According to N12, the copper aluminum iodide CuAlI4 (I-4) has a calculated smallest direct gap of 2.902 eV.
At the LDA level, the magnesium zinc oxide Mg2ZnO3 (I4/mmm) (-1.2% [110] uniaxial strain) shows a calculated smallest direct gap of 3.395 eV.
According to PBEsol, Ge5Si (I-4m2) ((001) biaxial strain, ε = +0.8%) has a calculated smallest direct gap of 0.321 eV.
At the HISS level, Al7P3As4 (R3m) (in the unit cell of Ga7P3As4) shows a calculated smallest direct gap of 3.281 eV.
According to HSE12s, the calcium silver selenide CaAg2Se2 (I4/mmm) (in the unit cell of SrAg2Se2) has a calculated smallest direct gap of 0.988 eV and a median energy of the optical transitions of 4.105 eV.
At the r²SCAN level, LaPbSbO6 (P312) (at 5 GPa) shows a calculated smallest direct gap of 2.991 eV.
Measurements on NaNO2 (Imm2) find an optical gap of 3.14 eV (293 K). According to HSE06, NaNO2 (Imm2) has a calculated smallest direct gap of 4.659 eV.
Experiment gives Sn (α (gray tin), Fd-3m) a band gap of 0.0 eV (zero-gap). According to HSE06, Sn (Cmcm) has a calculated smallest direct gap of 0.479 eV.
According to HSE06, Cs2SeI4 (I4/mmm) (+2.4% biaxial strain in the (001) plane) has a calculated smallest direct gap of 2.650 eV, an energy relative to the unstrained cell of 1.900 meV/atom and a mean in-plane stress, positive in tension of 0.232 GPa.
At the HSE06 level, the zinc zirconium titanium nitride Zn3Zr2TiN6 (C2/m) shows a calculated smallest direct gap of 2.400 eV.
At the r²SCAN+D3(BJ) level, Zr2Sn2PtS10 (P-3m1) (at 1.5 GPa) shows a calculated smallest direct gap of 1.391 eV.
At the HSE06 level, the calcium molybdenum nitride CaMoN2 (P6_3/mmc) shows a calculated smallest direct gap of 1.715 eV.
At the HSE06+D3(BJ) level, ordered SnS1.5Te0.5 (P-3m1) (under biaxial strain of +1% in the (0001) plane, other dimensions fixed) shows a calculated smallest direct gap of 1.279 eV, an energy relative to the unstrained cell of 2.339 meV/atom and a mean in-plane stress, positive in tension of 1.518 GPa.
At the r²SCAN+D3(BJ) level, ZnN2F2 (C2/m) shows a calculated smallest direct gap of 5.536 eV.
According to GW (G₀W₀@HSE06), 4H-Ge (-2.4% strain along [11-20], no Poisson relaxation) has a calculated smallest direct gap of 0.878 eV.
At the HISS level, ZrSiO4 (I4_1/a) (in the unit cell of ZrGeO4) shows a calculated smallest direct gap of 6.682 eV.
According to LDA, tetragonal SiS2 (I-42d) (+1.12% shear strain between [110] and [001]) has a calculated smallest direct gap of 2.714 eV.
At the GW (G₀W₀@HSE06) level, Ruddlesden-Popper Ba2SnO4 (+1% [001] uniaxial strain) shows a calculated smallest direct gap of 5.386 eV.
At the DD-RSH-CAM level, the sodium barium silver bromide NaBa2AgBr6 (R3) shows a calculated smallest direct gap of 6.114 eV.
At the r²SCAN level, HgBe3S2Se2 (Pmm2) ((001) biaxial strain, ε = -0.8%) shows a calculated smallest direct gap of 1.850 eV.
At the CAM-B3LYP level, the indium bismuth antimonide In4BiSb3 (P-43m) (+1.6% [001] uniaxial strain) shows a calculated smallest direct gap of 1.599 eV, an energy relative to the unstrained cell of 1.571 meV/atom and a uniaxial stress, positive in tension of 0.873 GPa.
According to HSE06, the indium aluminum phosphide InAl2P3 (P3m1) ((0001) biaxial strain, ε = +1%) has a calculated smallest direct gap of 2.722 eV.
At the HSE12 level, the magnesium zinc cadmium telluride MgZnCd5Te7 (Cm) (at 3 GPa) shows a calculated smallest direct gap of 2.313 eV.
At the PBEsol level, ordered RbTa0.5Nb0.5O3 (Amm2) shows a calculated smallest direct gap of 2.348 eV.
At the HISS level, SiCl3 (R-3) shows a calculated smallest direct gap of 7.190 eV.
Experimentally, unstrained Cu2ZnSnSe4 (kesterite, I-4) has a band gap of 1.0 eV (approximate value). According to HSE06, kesterite Cu2ZnSnSe4 (I-4) (+2% biaxial strain in the (001) plane, other dimensions held) has a calculated smallest direct gap of 0.662 eV.
At the DD-RSH-CAM level, Cs2Y2S3Te (P3m1) (-4.5% biaxial strain in the (0001) plane) shows a calculated smallest direct gap of 2.142 eV.
According to PBEsol0+SOC, the potassium lithium iridium hydride K2LiIrH6 (P-3m1) has a calculated smallest direct gap of 5.155 eV.
According to PBEsol, ZrSiC2 (P63mc) has a calculated smallest direct gap of 0.630 eV.
At the LDA level, TiAs2O6H2 (P-3) shows a calculated smallest direct gap of 2.873 eV.
At the BLYP level, GaAl2B2N5 (R3m) (-2.25% biaxial strain in the (0001) plane) shows a calculated smallest direct gap of 3.843 eV.
According to GW (G₀W₀@r²SCAN), Pb3PtS7Te (R3m) has a calculated smallest direct gap of 1.219 eV.